low-density amorphous structure of InGaZnO4 at 5.24 grams per cubic centimetre, O atom (bonded to 1 In, 1 Ga and 1 Zn at 1.84 to 2.09 Å), pristine structure from quench run 5 by r²SCAN with semicore states (remark: such values missed their lab check; a learned potential made the glass) => nuclear quadrupole coupling constant C_Q of ¹⁷O 3.77 MHz